First-principles data

[PW91] AgAl₅AuCu₃ (space group Cm) (remark: doubtful: it includes the strain energy of another functional's geometry): energy of mixing from Au2Cu3Al5 and Ag2Cu3Al5 in the C2/m structure = -0.805 meV/atom